DFT results

We ran PBE+D3(BJ) on La3AlC [Pm-3m] (-1.5% biaxial strain in the (001) plane) (remark: doubtful: the k-mesh, or the interpolation on it, may be too coarse) and found that its density of states N(E) averaged over approximately EF ± 0.2 eV is 0.708 states/eV per atom.